Calculated properties

| compound | space group | system | method | remark | result |
|---|---|---|---|---|---|
| LaOBr on MoTe2 | - | - | HSE06 with r2SCAN's spin-orbit shift | - | calculated band gap of MoTe2 1.37 eV; calculated band gap of LaOBr 5.54 eV |
| tetragonal SrGa4(112)/tetragonal BaTiO3(100) interface | - | - | r2SCAN+rVV10 with HSE06 band edges | this method failed a lab check: a barrier's change between two metals on one substrate | n-type barrier height 0.106 eV; p-type barrier height 3.18 eV |
| MoSTe on Bi2Te3 | - | - | HSE06 with r2SCAN's spin-orbit shift | unreliable, as it has next to no gap | calculated band gap of MoSTe 1.49 eV |
| 1L Bi2Te3 in contact with Rh(111) | - | - | r2SCAN+rVV10 | the sheet didn't stay whole | unrelaxed W_sep 1.80 J/m²; interlayer distance 2.22 angstrom; contact work function 5.26 eV; vacuum level with the sheet relative to that without it -0.703 eV |
| cubic CoSi2(110) deposited on orthorhombic LiB3O5(100) | - | - | r2SCAN+rVV10 | - | shortest film–substrate distance 1.81 angstrom; interface dipole potential 2.29 eV |
| P-3m1 ZrS2(0001) on Fm-3m CaTe(100), fit 2 | - | - | r2SCAN+rVV10 with HSE06 band edges | - | valence band lineup (ZrS2 measured from CaTe) -1.39 eV; conduction band lineup (ZrS2 measured from CaTe) -1.74 eV |
| BaBi2O4 | C2/m | - | r²SCAN | - | smallest commensurate supercell area on 4H-SiC(0001) with strain ≤ 2% 238 Å²; lattice mismatch strain on 4H-SiC(0001) (best simple match) 20.6 % |
| hexagonal Co(0001) deposited on cubic TaN(100) | - | - | r2SCAN+rVV10 | - | separation work 3.22 J/m²; shortest film–substrate distance 2.49 angstrom; contact potential difference 1.92 eV |
| tetragonal K2HgO2(001)/cubic BaSnO3(100) interface | - | - | r2SCAN+rVV10 with HSE06 band edges | - | valence band lineup (K2HgO2 measured from BaSnO3) 1.28 eV; conduction band lineup (K2HgO2 measured from BaSnO3) 1.99 eV |
| Fm-3m Pd(100) on F-43m TmNiSb(100) | - | - | r2SCAN+rVV10 with HSE06 band edges | this method failed a lab check: a barrier's change between two metals on one substrate; 4f levels left out | n-type barrier height 0.234 eV; p-type barrier height 0.149 eV |
| CdPSe3/ZrNCl van der Waals heterostructure | - | - | r2SCAN+rVV10 | - | adhesion energy 12.1 meV Å⁻²; interlayer distance 3.45 angstrom; interface dipole energy 0.0383 eV |
| Pt6Cu5Ge | Cmmm | (132) surface | r²SCAN | - | vacuum work function 5.22 eV |
| CdSe/InAs heterojunction, strained to InAs (110) | - | - | HSE06+SOC | - | valence band lineup (CdSe measured from InAs) -0.801 eV; calculated band gap of CdSe 1.38 eV; calculated band gap of InAs 0.300 eV |
| tetragonal Y2BiO2(101) deposited on tetragonal Pd4Se(001) | - | - | r2SCAN+rVV10 | - | separation work 2.05 J/m²; shortest film–substrate distance 2.21 angstrom; contact potential difference -0.874 eV |
| I4/mmm Sr4P2O(101) on P63mc CdSe(10-10) | - | - | r2SCAN+rVV10 | - | separation work 0.944 J/m²; shortest film–substrate distance 2.46 angstrom; interface dipole potential -2.60 eV |
| hexagonal MnTe(10-12) deposited on tetragonal BiOBr(001) | - | - | r2SCAN+rVV10 | - | separation work 0.284 J/m²; shortest film–substrate distance 3.13 angstrom; interface dipole potential -0.253 eV |
| trigonal SiTe2(10-10) deposited on cubic PbSe(111), fit 3 | - | - | r2SCAN+rVV10 | - | shortest film–substrate distance 3.22 angstrom; interface dipole potential 0.427 eV |
| tetragonal AlInP2(112) [zincblende (110)]/hexagonal ZnO(11-20) interface | - | - | r2SCAN+rVV10 with HSE06 band edges | - | valence band lineup (AlInP2 measured from ZnO) 1.54 eV; conduction band lineup (AlInP2 measured from ZnO) 1.21 eV |
| rhombohedral Ba3Nb2O8(01-12) deposited on cubic SrTiO3(100) | - | - | r2SCAN+rVV10 | - | separation work 1.26 J/m²; shortest film–substrate distance 1.91 angstrom; interface dipole potential -0.814 eV |
| body-centered cubic K(100)/cubic LiBr(100) interface | - | - | r2SCAN+rVV10 with HSE06 band edges | this method failed a lab check: a barrier's change between two metals on one substrate | n-type barrier height 0.823 eV; p-type barrier height 5.31 eV |
| ClCu2Te | P4mm | - | r2SCAN+rVV10 | - | theoretical density 5.61 g/cm3; ΔE vs. competing phases 44 meV/atom; cohesive energy 3.34 eV per atom; total DOS at the Fermi energy 0.26 per eV per atom |
| TaSi2 on InAlAs2(110) | - | - | r²SCAN | - | specific interfacial energy 1.69 J/m² |
| rhombohedral Bi2Te2S(0001) deposited on rhombohedral Sb2Te3(0001) | - | - | r2SCAN+rVV10 | - | separation work 0.315 J/m²; shortest film–substrate distance 3.92 angstrom; interface dipole potential 0.0171 eV |
| orthorhombic LiC(011) deposited on cubic GaSb(110) | - | - | r2SCAN+rVV10 | - | separation work 0.327 J/m²; shortest film–substrate distance 2.03 angstrom; interface dipole potential -1.49 eV |